{"formula": "CaSr2", "sg": "P-3m1, trigonal", "xc": "r2SCAN", "magnetic moment at the Ca site [μB]": -0.01}
{"formula": "PtRu5V6", "sg": "Immm, orthorhombic", "xc": "r2SCAN", "magnetic moment at the Pt site [μB]": 0.25}
{"formula": "Al3FeY2", "sg": "R-3m, rhombohedral", "xc": "r2SCAN", "magnetic moment at the Y site [μB]": -0.05}
{"formula": "NaNpS2", "sg": "R-3m, rhombohedral", "xc": "r2SCAN", "magnetic moment at the Np site [μB]": 3.65, "magnetic moment at the S site [μB]": -0.03}